Relaxed structures from a DFT study of W on Hf's site near the interface of amorphous HfO2 on monolayer WSe2

They can include metastable forms and reference structures, such as a clean host or a free molecule. Learned potentials proposed many of the starting structures, and made any amorphous part.

A periodic cell (H8Hf49O104Se32W17, net moment 2 μB), relaxed in HSE06+D3(BJ):
210
Lattice="13.1978 0 0 0 11.4296 0 0 0 20.1295" pbc="T T T"
Se 2.043 0.664 1.632
Se 5.336 0.695 1.619
Se 8.682 0.674 1.56
Se 11.979 0.676 1.599
Se 0.412 3.527 1.597
Se 3.676 3.505 1.619
Se 6.998 3.525 1.553
Se 10.347 3.523 1.564
Se 2.043 6.398 1.613
Se 5.309 6.391 1.581
Se 8.668 6.411 1.551
Se 11.981 6.386 1.585
Se 0.414 9.249 1.608
Se 3.669 9.288 1.627
Se 7.025 9.275 1.579
Se 10.335 9.26 1.582
W 5.359 2.606 3.248
W 8.675 2.586 3.198
W 11.959 2.579 3.25
W 3.681 5.424 3.244
W 7.012 5.442 3.186
W 10.317 5.436 3.206
W 5.35 8.322 3.211
W 8.671 8.31 3.215
W 11.961 8.287 3.244
W 7.031 11.176 3.227
W 10.318 11.161 3.239
W 2.04 2.568 3.276
W 0.397 5.432 3.253
W 2.054 8.3 3.272
W 0.403 11.145 3.28
W 3.7 11.163 3.29
Se 7.05 3.557 4.844
Se 5.361 6.401 4.822
Se 8.656 6.389 4.839
Se 2.046 0.67 4.943
Se 5.397 0.707 4.91
Se 8.672 0.7 4.879
Se 11.945 0.681 4.914
Se 0.388 3.54 4.915
Se 3.69 3.531 4.905
Se 10.295 3.546 4.874
Se 2.038 6.382 4.9
Se 11.937 6.382 4.898
Se 0.396 9.233 4.924
Se 3.724 9.241 4.918
Se 10.306 9.25 4.891
Se 7.015 9.258 4.864
H 5.869 6.588 7.022
O 5.454 3.488 7.276
H 2.783 5.758 7.265
H 8.393 7.035 7.354
H 0.368 0.36 7.552
O 0.113 10.872 7.725
O 0.973 2.126 7.782
O 11.001 2.478 7.832
O 3.514 6.136 7.761
O 6.16 6.276 7.887
O 8.311 7.736 8.009
Hf 5.985 1.765 8.071
O 4.022 1.032 8.228
O 2.798 9.488 8.238
O 7.975 1.33 8.427
O 13.086 5.064 8.501
Hf 12.69 3.187 8.619
O 1.048 7.689 8.597
Hf 5.002 4.723 8.76
O 11.889 8.634 8.899
O 10.617 6.403 8.98
O 5.977 11.261 9.019
Hf 2.418 1.918 9.093
Hf 0.607 9.65 9.125
O 3.169 3.879 9.21
Hf 3.04 7.615 9.155
O 5.006 8.738 9.215
W 4.071 10.583 9.179
Hf 9.913 2.002 9.345
Hf 9.927 8.262 9.306
Hf 12.654 6.726 9.511
Hf 6.694 7.503 9.486
O 8.759 3.708 9.594
O 5.798 2.885 9.698
O 9.847 11.175 9.72
O 8.046 9.196 9.848
O 2.15 11.408 9.799
Hf 7.79 11.234 9.891
O 4.474 6.438 10.087
O 0.799 2.881 10.241
O 6.553 5.359 10.241
O 11.689 1.313 10.325
O 11.28 3.632 10.309
Hf 9.876 5.18 10.551
O 1.932 6.239 10.637
O 8.779 7.042 10.721
O 2.167 9.045 10.677
O 13.025 10.553 10.92
Hf 7.269 3.346 11.027
O 8.376 1.44 11.079
O 3.158 2.184 11.123
Hf 2.292 4.272 11.077
O 13.132 7.919 11.177
O 10.472 8.964 11.215
O 11.513 6.071 11.345
O 4.345 10.805 11.276
Hf 11.119 11.074 11.362
O 6.387 7.878 11.572
O 7.085 10.499 11.709
Hf 12.582 2.588 11.815
Hf 1.679 10.926 11.825
Hf 5.283 6.084 11.921
O 8.81 4.371 12.092
Hf 1.74 7.686 12.143
Hf 8.438 8.744 12.074
Hf 4.386 1.255 12.349
O 6.281 1.897 12.281
O 3.785 4.755 12.297
O 0.797 4.215 12.392
O 3.828 7.838 12.485
O 0.753 1.219 12.637
O 6.292 4.41 12.601
Hf 11.689 7.618 12.646
Hf 5.27 9.397 12.594
O 11.267 1.178 12.797
O 9.378 10.659 12.887
Hf 7.63 0.526 13.126
O 1.347 9.453 13.187
O 2.946 0.151 13.296
O 11.712 3.669 13.325
O 9.74 8.071 13.529
O 0.423 6.989 13.555
O 5.585 11.303 13.613
O 7.142 8.938 13.698
O 11.932 9.472 13.677
O 8.568 2.253 13.773
O 3.681 2.483 13.918
Hf 7.884 4.233 13.937
Hf 13.139 5.002 14.125
O 8 6.232 14.119
O 11.393 6.171 14.125
O 5.279 6.336 14.061
Hf 10.519 2.354 14.286
Hf 1.877 1.532 14.423
Hf 4.369 4.329 14.378
O 2.798 5.562 14.591
O 4.819 9.01 14.639
O 0.644 3.088 14.821
Hf 10.273 10 14.767
O 6.3 3.878 15.105
Hf 6.652 7.561 15.101
Hf 0.36 9.404 15.076
O 7.67 11.374 15.111
O 9.608 4.243 15.166
Hf 9.746 6.496 15.192
O 10.176 0.619 15.343
Hf 3.538 7.273 15.254
O 1.253 11.239 15.426
Hf 5.632 10.744 15.56
O 2.072 8.561 15.761
O 10.193 8.348 15.963
O 11.94 10.329 16.009
O 11.49 2.568 16.122
O 13.123 5.162 16.137
O 2.284 2.077 16.444
O 5.217 7.106 16.421
O 4.264 3.933 16.487
O 7.965 6.875 16.458
O 6.684 9.369 16.608
O 6.081 1.137 16.662
O 12.924 7.997 16.815
O 4.028 11.082 16.814
Hf 8.313 0.761 16.947
O 8.146 2.835 16.901
Hf 0.238 3.199 16.891
Hf 6.217 3.386 17.088
O 10.191 5.823 17.114
O 2.981 6.589 17.085
Hf 11.396 0.555 17.168
O 9.614 10.597 17.237
Hf 10.099 3.708 17.295
Hf 1.958 0.159 17.39
O 0.09 1.179 17.592
Hf 1.697 8.001 17.821
Hf 10.768 8.902 17.839
Hf 12.391 6.127 17.896
O 9.977 1.675 18.021
Hf 3.226 3.117 18.045
O 6.458 5.142 18.049
O 11.913 4.098 18.166
Hf 4.747 6.487 18.242
O 1.436 3.771 18.332
Hf 8.164 6.425 18.335
O 1.392 9.951 18.272
Hf 5.092 0.505 18.427
O 7.31 0.05 18.557
O 8.865 8.362 18.643
Hf 7.079 9.433 18.567
O 5.228 2.579 18.663
O 11.787 10.512 18.704
O 3.12 1.142 18.767
O 0.814 6.614 18.87
O 11.285 7.394 18.937
O 6.467 7.494 18.926
O 3.61 8.086 18.946
H 12.738 10.37 18.855
O 9 4.57 18.951
O 3.642 4.958 19.127
H 2.723 5.269 19.215
H 4.11 8.915 19.163
O 5.266 10.092 19.173
H 8.482 3.992 19.519

A periodic cell (H8Hf49O104Se32W17, charge -1, net moment 1 μB), relaxed in HSE06+D3(BJ):
210
Lattice="13.1978 0 0 0 11.4296 0 0 0 20.1295" pbc="T T T"
Se 2.098 0.68 1.635
Se 5.39 0.709 1.616
Se 8.736 0.686 1.554
Se 12.035 0.692 1.598
Se 0.472 3.541 1.609
Se 3.734 3.521 1.629
Se 7.051 3.538 1.56
Se 10.404 3.538 1.567
Se 2.101 6.406 1.626
Se 5.363 6.399 1.59
Se 8.72 6.418 1.555
Se 12.045 6.388 1.604
Se 0.468 9.26 1.608
Se 3.725 9.295 1.629
Se 7.071 9.28 1.576
Se 10.388 9.268 1.581
W 8.732 2.597 3.197
W 10.371 5.446 3.213
W 7.065 5.454 3.196
W 5.402 8.331 3.217
W 8.723 8.321 3.212
W 12.015 8.299 3.247
W 7.084 11.184 3.221
W 10.372 11.172 3.233
W 2.099 2.579 3.286
W 5.417 2.614 3.254
W 12.017 2.592 3.256
W 0.459 5.442 3.269
W 3.738 5.438 3.259
W 2.107 8.313 3.273
W 0.458 11.157 3.278
W 3.754 11.175 3.288
Se 7.109 3.565 4.849
Se 5.417 6.412 4.837
Se 8.71 6.404 4.845
Se 2.099 0.677 4.947
Se 5.453 0.708 4.905
Se 8.727 0.709 4.873
Se 11.999 0.689 4.914
Se 0.449 3.546 4.929
Se 3.754 3.541 4.917
Se 10.35 3.556 4.878
Se 2.095 6.405 4.91
Se 11.992 6.395 4.907
Se 0.45 9.247 4.926
Se 3.775 9.258 4.92
Se 7.07 9.271 4.865
Se 10.358 9.263 4.888
H 5.799 6.791 7.071
O 5.636 3.588 7.313
H 8.578 7.054 7.327
H 2.729 5.186 7.367
O 3.433 5.795 7.607
H 0.298 0.208 7.652
O 3.872 1.38 7.773
O 0.823 1.974 7.849
O 0.078 10.705 7.799
O 10.867 2.449 7.87
O 6.017 6.472 7.952
O 8.476 7.712 8.021
Hf 5.761 1.775 8.098
O 3.685 8.952 8.19
O 7.743 1.002 8.29
O 13.128 4.937 8.404
O 0.961 7.686 8.464
Hf 12.576 3.08 8.696
Hf 4.994 4.739 8.767
O 10.664 6.233 8.943
Hf 2.877 7.345 8.903
O 11.882 8.539 8.916
Hf 2.406 1.773 9.004
O 6.056 9.312 9.127
Hf 9.615 1.727 9.179
O 3.16 3.772 9.278
Hf 0.465 9.583 9.326
Hf 10.032 8.111 9.409
O 5.501 0.211 9.55
Hf 12.722 6.556 9.487
Hf 6.921 7.51 9.503
O 8.799 3.576 9.613
O 5.717 2.943 9.741
W 4.221 10.082 9.661
O 9.686 11.126 9.749
O 2.14 11.252 9.71
Hf 7.447 10.94 9.769
O 8.284 9.083 10.013
O 4.239 6.397 10.079
O 6.485 5.4 10.191
O 11.411 1.461 10.316
O 0.773 2.787 10.29
O 11.569 3.897 10.45
O 2.391 8.897 10.359
Hf 9.941 5.08 10.553
O 1.611 6.123 10.569
O 8.837 6.917 10.766
O 12.987 10.761 10.942
O 8.16 1.349 10.96
Hf 7.233 3.288 11.015
O 3.001 1.878 11.148
Hf 2.21 4.213 11.052
O 13.19 8.119 11.051
O 11.504 6.271 11.291
O 10.534 8.985 11.277
Hf 11.002 11.14 11.364
O 6.397 7.807 11.552
O 3.94 10.745 11.558
O 7.01 10.423 11.706
Hf 5.216 6.081 11.846
Hf 1.734 11.289 11.787
Hf 12.528 2.671 11.857
Hf 1.763 7.748 11.99
O 8.823 4.295 12.073
Hf 8.455 8.727 12.131
O 3.728 4.709 12.261
Hf 4.371 1.283 12.448
O 6.253 1.96 12.374
O 0.788 4.196 12.468
O 3.758 7.764 12.507
Hf 5.202 9.36 12.491
O 6.29 4.457 12.555
Hf 11.731 7.716 12.625
O 11.228 1.235 12.801
O 0.716 1.338 12.767
O 9.344 10.668 12.883
O 1.431 9.61 12.972
Hf 7.594 0.519 13.07
O 11.723 3.723 13.416
O 0.48 7.048 13.423
O 2.913 0.301 13.461
O 9.782 8.111 13.577
O 11.944 9.585 13.592
O 5.565 11.291 13.565
O 7.105 8.913 13.706
O 8.543 2.239 13.76
O 3.698 2.583 13.931
Hf 7.861 4.241 13.892
O 5.244 6.341 13.999
O 8.019 6.24 14.089
O 11.443 6.25 14.129
Hf 13.173 5.085 14.195
Hf 10.486 2.387 14.3
Hf 4.358 4.422 14.387
Hf 1.895 1.704 14.496
O 2.735 5.588 14.593
O 4.709 9.018 14.614
Hf 0.468 9.692 14.796
Hf 10.294 10.002 14.819
O 0.647 3.231 14.946
O 6.284 3.923 15.094
O 9.583 4.25 15.148
Hf 6.61 7.536 15.067
O 7.633 11.347 15.072
Hf 9.759 6.495 15.19
Hf 3.425 7.339 15.203
O 10.147 0.638 15.337
O 1.295 11.376 15.432
Hf 5.588 10.724 15.511
O 1.803 8.523 15.699
O 12.04 10.394 15.899
O 10.248 8.322 15.991
O 11.465 2.571 16.143
O 13.027 5.237 16.252
O 5.121 7.068 16.344
O 7.941 6.894 16.427
O 2.305 2.123 16.502
O 4.246 3.996 16.51
O 6.052 1.131 16.621
O 6.603 9.338 16.574
O 3.997 11.081 16.806
Hf 8.313 0.723 16.885
O 8.129 2.8 16.871
Hf 0.175 3.254 16.974
O 2.873 6.678 17.049
Hf 11.396 0.528 17.147
Hf 6.203 3.392 17.06
O 10.11 5.787 17.133
O 9.677 10.533 17.118
O 12.674 7.955 17.216
Hf 10.045 3.675 17.306
Hf 1.95 0.19 17.426
O 0.079 1.192 17.607
Hf 1.54 7.994 17.841
Hf 10.785 8.799 17.902
O 9.948 1.618 18.003
O 6.44 5.148 18.008
Hf 3.218 3.148 18.076
Hf 12.302 6.085 18.124
Hf 4.683 6.506 18.183
O 11.835 4.033 18.251
Hf 8.153 6.415 18.304
O 1.377 9.962 18.273
Hf 5.088 0.509 18.39
O 1.411 3.766 18.404
O 7.317 0.004 18.487
Hf 7.008 9.401 18.533
O 5.223 2.584 18.645
O 8.79 8.369 18.623
O 11.781 10.469 18.674
O 3.124 1.153 18.787
H 12.739 10.341 18.809
O 6.397 7.474 18.886
O 3.538 8.077 18.934
O 8.935 4.532 18.956
O 0.8 6.579 18.989
O 3.601 5.006 19.124
O 11.037 7.245 19.104
H 2.683 5.314 19.243
H 4.015 8.902 19.176
O 5.233 10.118 19.179
H 8.393 3.974 19.522

A periodic cell (H8Hf49O104Se32W17, charge -2), relaxed in HSE06+D3(BJ):
210
Lattice="13.1978 0 0 0 11.4296 0 0 0 20.1295" pbc="T T T"
Se 2.092 0.636 1.633
Se 8.73 0.642 1.566
Se 12.027 0.649 1.604
Se 5.389 0.666 1.616
Se 0.466 3.497 1.609
Se 3.731 3.478 1.63
Se 7.05 3.495 1.569
Se 10.394 3.496 1.574
Se 12.038 6.346 1.608
Se 2.101 6.36 1.622
Se 5.368 6.351 1.597
Se 8.716 6.374 1.566
Se 0.461 9.218 1.608
Se 3.727 9.248 1.625
Se 7.07 9.234 1.584
Se 10.382 9.225 1.59
W 8.726 2.552 3.209
W 7.066 5.407 3.209
W 10.366 5.404 3.222
W 5.401 8.283 3.221
W 8.719 8.276 3.224
W 7.075 11.139 3.229
W 10.368 11.128 3.243
W 2.095 2.535 3.284
W 12.011 2.55 3.259
W 5.411 2.567 3.258
W 0.458 5.4 3.268
W 3.735 5.394 3.261
W 2.104 8.269 3.266
W 12.012 8.256 3.252
W 0.454 11.115 3.281
W 3.751 11.13 3.282
Se 5.416 6.362 4.847
Se 2.099 0.633 4.947
Se 11.998 0.649 4.919
Se 5.437 0.661 4.908
Se 8.719 0.662 4.883
Se 0.447 3.504 4.929
Se 3.748 3.496 4.92
Se 7.098 3.514 4.864
Se 10.347 3.513 4.885
Se 2.094 6.366 4.907
Se 8.71 6.36 4.861
Se 11.994 6.352 4.911
Se 0.452 9.204 4.928
Se 3.769 9.213 4.914
Se 7.063 9.226 4.874
Se 10.357 9.219 4.898
H 5.261 7.116 7.036
O 5.568 3.625 7.36
H 8.331 6.813 7.529
H 2.325 5.208 7.642
O 3.139 5.724 7.631
H 0.138 0.2 7.683
O 0.799 1.969 7.845
O 10.892 2.5 7.843
O 13.077 10.705 7.814
O 3.911 1.272 7.892
O 5.23 6.948 7.985
O 3.488 9.308 8.035
O 8.238 7.542 8.147
Hf 5.739 1.852 8.277
O 13.133 4.981 8.322
O 7.705 1.126 8.36
O 1.062 7.757 8.5
Hf 12.6 3.133 8.691
Hf 4.812 4.823 8.72
O 6.101 9.759 8.718
Hf 3.073 7.544 8.769
O 11.829 8.458 8.918
Hf 2.362 1.719 9.029
O 10.59 6.176 8.963
Hf 9.671 1.774 9.163
O 3.163 3.664 9.269
Hf 0.458 9.609 9.314
Hf 9.938 8.023 9.437
Hf 12.764 6.591 9.464
Hf 6.511 7.864 9.472
O 8.843 3.604 9.644
W 4.358 10.041 9.631
O 2.006 11.204 9.69
O 9.664 11.155 9.701
O 5.758 3.142 9.828
Hf 7.489 11.018 9.819
O 5.542 0.378 9.864
O 6.225 5.802 9.96
O 8.174 9.058 10.01
O 3.756 6.079 10.235
O 11.415 1.489 10.279
O 0.824 2.855 10.273
O 2.581 8.852 10.34
O 11.643 3.916 10.465
Hf 10.025 5.103 10.635
O 1.287 6.089 10.691
O 8.253 1.338 11.045
Hf 7.343 3.205 11.048
Hf 2.267 4.367 10.993
O 9.052 6.934 11.021
O 0.03 8.259 11.028
O 12.965 10.812 10.959
O 2.984 1.729 11.123
O 10.521 9.042 11.246
O 11.639 6.297 11.261
Hf 11.003 11.177 11.343
O 3.957 10.677 11.537
O 6.409 7.804 11.587
Hf 5.159 6.082 11.785
O 7.092 10.419 11.755
Hf 1.759 11.305 11.775
Hf 12.622 2.707 11.87
Hf 1.786 7.748 11.918
O 8.953 4.182 12.125
Hf 8.485 8.696 12.142
O 3.785 4.611 12.323
Hf 4.432 1.233 12.373
O 6.308 1.99 12.439
O 6.462 4.575 12.363
O 0.915 4.142 12.505
O 3.784 7.738 12.515
Hf 5.249 9.354 12.475
Hf 11.759 7.752 12.597
O 0.744 1.326 12.795
O 11.258 1.286 12.772
O 1.483 9.613 12.949
O 9.401 10.692 12.924
Hf 7.642 0.51 13.12
O 2.975 0.292 13.432
O 11.816 3.748 13.431
O 0.513 7.109 13.407
O 9.837 8.142 13.6
O 11.985 9.602 13.579
O 5.603 11.274 13.555
O 7.141 8.897 13.734
O 8.558 2.232 13.838
O 3.766 2.535 13.93
Hf 7.869 4.248 13.865
O 5.248 6.278 13.984
O 8.064 6.239 14.067
O 11.5 6.267 14.103
Hf 0.084 5.112 14.185
Hf 10.524 2.415 14.274
Hf 4.292 4.41 14.393
Hf 1.961 1.694 14.477
O 2.665 5.602 14.571
O 4.726 9.002 14.611
Hf 0.517 9.693 14.751
Hf 10.341 10.008 14.809
O 0.738 3.249 14.967
O 6.255 3.895 15.016
Hf 6.623 7.492 15.034
O 9.613 4.271 15.132
O 7.666 11.31 15.1
Hf 9.814 6.504 15.161
Hf 3.43 7.344 15.171
O 10.19 0.656 15.327
O 1.361 11.364 15.42
Hf 5.612 10.696 15.499
O 1.828 8.527 15.698
O 12.094 10.409 15.882
O 10.286 8.325 15.999
O 11.504 2.586 16.122
O 13.065 5.248 16.247
O 5.126 7.053 16.314
O 7.965 6.885 16.4
O 2.373 2.1 16.502
O 4.246 4.024 16.524
O 6.075 1.135 16.6
O 6.604 9.311 16.578
O 4.035 11.061 16.807
Hf 8.351 0.731 16.876
O 8.148 2.815 16.857
Hf 0.205 3.262 16.96
Hf 6.209 3.371 16.998
O 2.886 6.668 17.026
Hf 11.434 0.533 17.123
O 10.145 5.799 17.122
O 9.721 10.545 17.115
O 12.701 7.959 17.222
Hf 10.074 3.685 17.276
Hf 1.984 0.179 17.412
O 0.119 1.192 17.585
Hf 1.565 7.988 17.829
Hf 10.812 8.801 17.901
O 9.982 1.633 17.982
O 6.465 5.128 17.959
Hf 3.242 3.13 18.084
Hf 12.324 6.088 18.116
Hf 4.701 6.473 18.144
O 11.858 4.039 18.239
Hf 8.169 6.403 18.268
O 1.415 9.954 18.279
Hf 5.121 0.5 18.375
O 1.435 3.744 18.41
Hf 7.02 9.381 18.518
O 7.345 11.419 18.463
O 5.259 2.577 18.617
O 8.807 8.358 18.612
O 11.816 10.475 18.663
O 3.16 1.134 18.792
H 12.773 10.342 18.793
O 8.96 4.533 18.938
O 6.411 7.448 18.867
O 3.571 8.052 18.915
O 0.827 6.571 18.983
O 3.621 4.997 19.128
O 11.07 7.252 19.111
H 2.703 5.306 19.244
H 4.047 8.874 19.164
O 5.263 10.115 19.189
H 8.397 3.962 19.469

A periodic cell (H8Hf50O104Se32W16), relaxed in r2SCAN+rVV10:
210
Lattice="13.1978 0 0 0 11.4296 0 0 0 20.1295" pbc="T T T"
Se 7.01 3.536 1.547
Se 8.679 6.417 1.54
Se 2.044 0.682 1.614
Se 5.351 0.712 1.593
Se 8.694 0.692 1.552
Se 11.984 0.693 1.591
Se 0.42 3.542 1.595
Se 3.684 3.516 1.613
Se 10.356 3.535 1.565
Se 2.054 6.402 1.607
Se 5.317 6.394 1.567
Se 12.001 6.386 1.599
Se 0.417 9.259 1.59
Se 3.677 9.294 1.6
Se 7.038 9.285 1.561
Se 10.347 9.272 1.572
W 8.683 2.599 3.213
W 10.327 5.447 3.221
W 7.021 5.452 3.192
W 5.358 8.333 3.202
W 8.682 8.322 3.215
W 7.038 11.188 3.225
W 10.327 11.172 3.244
W 2.047 2.578 3.283
W 5.37 2.612 3.253
W 11.97 2.592 3.263
W 0.414 5.442 3.274
W 3.688 5.435 3.253
W 2.061 8.313 3.264
W 11.971 8.298 3.252
W 0.41 11.155 3.279
W 3.709 11.176 3.271
Se 5.368 6.417 4.834
Se 5.397 0.708 4.92
Se 8.678 0.707 4.899
Se 11.956 0.689 4.935
Se 0.402 3.548 4.946
Se 3.702 3.539 4.927
Se 7.051 3.569 4.871
Se 10.305 3.559 4.901
Se 2.054 6.41 4.924
Se 8.662 6.406 4.862
Se 11.949 6.396 4.929
Se 0.409 9.246 4.939
Se 3.733 9.26 4.911
Se 7.02 9.269 4.875
Se 10.313 9.261 4.91
Se 2.059 0.672 4.953
H 5.931 6.651 6.973
O 5.479 3.504 7.379
H 2.721 5.223 7.374
H 8.395 7.119 7.352
H 0.184 0.221 7.596
O 3.418 5.825 7.669
O 0.776 2.019 7.763
O 13.136 10.732 7.793
O 10.807 2.466 7.86
O 6.093 6.398 7.895
O 3.553 9.081 8.017
O 3.928 0.842 8.121
O 8.33 7.777 8.058
O 7.661 1.028 8.349
Hf 5.763 1.772 8.291
O 13.089 4.955 8.413
O 0.896 7.711 8.419
Hf 12.515 3.102 8.66
Hf 4.993 4.79 8.78
Hf 2.845 7.472 8.827
O 10.587 6.256 8.93
O 11.789 8.552 8.903
Hf 2.288 1.831 8.986
Hf 9.604 1.741 9.217
O 3.145 3.734 9.214
O 5.884 9.463 9.253
Hf 0.363 9.589 9.3
Hf 4.026 10.486 9.345
Hf 12.64 6.601 9.446
Hf 9.921 8.132 9.409
Hf 6.72 7.598 9.508
O 8.755 3.581 9.628
O 1.981 11.298 9.642
O 5.693 3.06 9.833
O 9.627 11.109 9.757
Hf 7.44 10.985 9.904
O 5.581 0.491 9.977
O 4.453 6.792 9.96
O 8.174 9.079 10.057
O 0.759 2.757 10.226
O 6.463 5.457 10.243
O 11.393 1.429 10.295
O 2.306 8.956 10.291
O 11.517 3.859 10.424
Hf 9.909 5.1 10.55
O 1.73 6.178 10.492
O 8.851 6.932 10.841
O 8.219 1.37 11.024
O 3 1.749 11.044
Hf 2.171 4.278 10.982
O 13.163 8.091 11.014
O 12.938 10.732 10.961
Hf 7.241 3.297 11.093
O 11.52 6.227 11.277
O 10.503 8.984 11.272
Hf 10.968 11.121 11.379
O 4.07 10.525 11.457
O 6.383 7.876 11.623
Hf 12.513 2.657 11.83
O 7.039 10.424 11.818
Hf 1.701 11.277 11.75
Hf 5.222 6.129 11.858
Hf 1.781 7.79 11.944
O 8.81 4.321 12.09
O 3.737 4.772 12.082
Hf 4.479 1.147 12.228
Hf 8.453 8.697 12.172
O 6.301 1.965 12.447
O 0.78 4.201 12.385
O 3.775 7.788 12.495
O 6.257 4.468 12.63
Hf 11.74 7.697 12.608
O 0.742 1.338 12.718
Hf 5.238 9.33 12.693
O 11.254 1.225 12.798
O 1.435 9.605 12.945
O 9.378 10.67 12.924
Hf 7.638 0.524 13.159
O 2.978 0.271 13.314
O 11.745 3.722 13.392
O 0.525 7.019 13.364
O 9.819 8.101 13.589
O 11.978 9.559 13.587
O 5.571 11.282 13.626
O 8.592 2.25 13.793
O 3.773 2.564 13.757
O 7.14 8.911 13.802
Hf 7.918 4.255 13.937
O 5.271 6.367 14.001
O 11.489 6.242 14.124
O 8.062 6.257 14.106
Hf 0.025 5.077 14.162
Hf 10.537 2.376 14.315
Hf 4.467 4.342 14.331
Hf 2 1.692 14.416
O 2.806 5.494 14.533
O 4.727 9.006 14.681
Hf 0.506 9.663 14.798
Hf 10.342 9.998 14.83
O 0.714 3.2 14.864
O 6.363 3.927 15.132
Hf 6.665 7.502 15.145
O 7.683 11.348 15.133
O 9.636 4.254 15.164
Hf 9.822 6.496 15.209
Hf 3.459 7.239 15.207
O 10.196 0.628 15.351
O 1.391 11.349 15.359
Hf 5.648 10.725 15.579
O 1.846 8.458 15.655
O 12.098 10.392 15.898
O 10.263 8.329 16.011
O 11.527 2.566 16.131
O 13.099 5.22 16.208
O 2.375 2.107 16.431
O 5.16 7.01 16.372
O 4.311 3.951 16.462
O 7.996 6.815 16.478
O 6.655 9.298 16.616
O 6.092 1.125 16.669
O 4.044 11.062 16.825
O 8.185 2.797 16.9
Hf 0.247 3.235 16.907
Hf 8.378 0.722 16.951
O 2.896 6.599 17.039
Hf 6.257 3.384 17.101
O 10.238 5.787 17.127
Hf 11.459 0.521 17.159
O 12.709 7.941 17.177
O 9.732 10.537 17.163
Hf 10.116 3.682 17.305
Hf 2.003 0.172 17.376
O 0.151 1.18 17.567
Hf 1.577 7.965 17.802
Hf 10.838 8.792 17.922
O 10.022 1.624 18.027
Hf 3.262 3.135 18.034
O 6.469 5.129 18.073
Hf 12.341 6.061 18.099
O 11.914 4.01 18.232
Hf 4.716 6.487 18.218
O 1.415 9.942 18.212
Hf 5.11 0.512 18.436
O 1.458 3.76 18.351
Hf 8.182 6.408 18.374
O 7.361 0.004 18.538
O 8.836 8.361 18.641
Hf 7.052 9.399 18.583
O 5.25 2.591 18.677
O 11.857 10.458 18.674
O 3.139 1.152 18.764
H 12.82 10.324 18.806
O 6.432 7.468 18.92
O 3.562 8.079 18.887
O 9.009 4.533 18.954
O 0.846 6.56 18.967
O 3.623 4.981 19.113
O 11.1 7.234 19.113
H 4.033 8.912 19.143
H 2.696 5.287 19.21
O 5.252 10.105 19.187
H 8.48 3.951 19.518
